[PBEsol] NiTaGeSi (Pm, monoclinic): ⟨dNN⟩ (Ta site, 12-fold coordination) = 2.821 Å